First-principles data

## CH3I adsorbed on the N-terminated (10-11) surface of ε-TaN
rev-vdW-DF2 results
remark: this method missed its lab check
E_ads (negative if bound): -1.50 eV
E_form (ref. CH4(g), HI(g), H2(g)): -0.84 eV

## Si(OEt)4 adsorbed on Si(100)-(2×1), with one OH and one H on each dimer, and every OH on the same side of the row, molecular adsorbate, areal density 0.85 nm⁻²
RPBE-D3//r²SCAN+rVV10 results
remark: not checked against measurements
adsorption energy E_ads (negative = exothermic): -0.87 eV

## PH3(ads) on Si0.5Ge0.5(100)-(2×1)-H, with two H per dimer, one on each atom, molecular adsorbate, areal density 0.82 nm⁻²
rev-vdW-DF2//r²SCAN+rVV10 results
remark: not checked against measurements; one random arrangement of the alloy
adsorption energy E_ads (negative = exothermic): -0.22 eV

## N(CH3)3 adsorbed on the Al/Rh termination of RhAl(110)
optB88-vdW//rev-vdW-DF2 results
remark: the same calculation in rev-vdW-DF2 missed its lab check
E_ads (negative if bound): -1.12 eV
E_form (ref. CH4(g), NH3(g), H2(g)): 1.49 eV

## EtCOOH adsorbed on dried amorphous SiO2, with strained, exposed Si and 1.4 free OH per nm², molecular adsorbate, areal density 0.69 nm⁻²
RPBE-D3//r²SCAN+rVV10 results
remark: the same calculation in r2SCAN+rVV10 missed its lab check; one small patch, and a learned potential made the glass; the surface is metastable, as it has a lower form; at best metastable, as a reacted form is lower in r2SCAN+rVV10
adsorption energy E_ads (negative = exothermic): -1.32 eV

## CO on bare tetragonal rutile TiO2(110), molecular adsorbate, areal density 0.87 nm⁻²
ωB97M-V//r²SCAN+rVV10 results
remark: depends on the slab's thickness
adsorption energy E_ads (negative = exothermic): -0.52 eV

## CO adsorbed on hydroxylated monoclinic HfO2(001), with 7.6 bridging OH per nm², coverage 0.95 per nm², intact
rev-vdW-DF2//r²SCAN+rVV10 results
remark: not checked against measurements
adsorption energy E_ads (negative = exothermic): -0.37 eV

## AlMe2Cl adsorbed on Mo(110), with half a layer of O in threefold hollows (2×1), molecular adsorbate, areal density 0.89 nm⁻²
r²SCAN+rVV10 results
remark: not checked against measurements; counts from the monomer, though the vapour can be largely dimers; at best metastable, as a reacted form is lower in r2SCAN+rVV10
adsorption energy E_ads (negative = exothermic): -2.13 eV

## acetylacetone (enol) adsorbed on fluorinated wurtzite ZnO(10-10), with 11.9 F per nm², molecular adsorbate, areal density 0.75 nm⁻²
r²SCAN+rVV10 in VASP results
remark: not checked against measurements; the surface is metastable, as it has a lower form; at best metastable, as a reacted form is lower in r2SCAN+rVV10; a bond of the surface opens
adsorption energy E_ads (negative = exothermic): -1.31 eV

## CH3 on an a-Al2O3 surface with an OH density of 7.2 nm⁻², molecular adsorbate, areal density 0.90 nm⁻²
ωB97M-V//r²SCAN+rVV10 results
remark: not checked against measurements; one small patch, and a learned potential made the glass; the surface is metastable, as it has a lower form
adsorption energy E_ads (negative = exothermic): -0.34 eV

## OH adsorbed on hydroxylated β-Ga2O3(010), with 5.8 terminal OH and 5.8 bridging OH per nm², molecular adsorbate, areal density 0.73 nm⁻²
HSE06-D3//r²SCAN+rVV10 results
remark: not checked against measurements
adsorption energy E_ads (negative = exothermic): -0.75 eV

## Ru(dmbd)(CO)3 adsorbed on Ru/Si-terminated CsCl-type RuSi(110) precovered with 1.2 dmbd per nm², 1.7 nm² cell, dmbd: 2,3-dimethylbutadiene
optB88-vdW//rev-vdW-DF2 results
remark: the same calculation in rev-vdW-DF2 missed its lab check on clean surfaces
E_ads (negative if bound): -0.97 eV
shift in adsorption energy vs. the clean surface (positive if weaker): -0.08 eV